One impact of a neutral 50 eV Ar atom on rearranged form of amorphous SiO2 with F (incident along the normal, aimed at a point 0.1 Å from the middle of the widest gap between the top atoms, on a line that passes 1.84 Å from F 0.5 Å below the top and 1.56 Å from O 1.2 Å below the top, slab at 0 K, depths below the host's highest atom, negative above it) was studied in r²SCAN molecular dynamics (remark: one trajectory, not a mean; a learned potential made the glass), where its projectile kinetic energy Ek at time 27.2 fs equals 40.45 eV, its projectile kinetic energy Ek at time 31.9 fs equals 37.43 eV, its projectile kinetic energy Ek at time 41.7 fs equals 17.63 eV, its projectile kinetic energy Ek at time 43.1 fs equals 15.16 eV, its projectile kinetic energy Ek at time 72.7 fs equals 6.71 eV and its projectile kinetic energy Ek at time 138.9 fs equals 0.11 eV.
Within HSE06 on r²SCAN geometries, an O atom (bonded to 1 In, 1 Ga and 1 Zn; to 2 In, 1 Ga and 1 Zn without the defect; 2.63 Å from the defect) at an O vacancy (charge +2; the missing O was bonded to 1 In, 1 Ga and 2 Zn; nearest metals In at 2.4 Å, Zn at 2.4 Å, Ga at 2.6 Å, Zn at 3.0 Å and Zn at 3.2 Å) in amorphous InGaZnO4 quenched at 270 K/ps (remark: such values missed their lab check; a learned potential made the glass) is found to have a ¹⁷O quadrupole coupling constant (C_Q) of 5.19 MHz.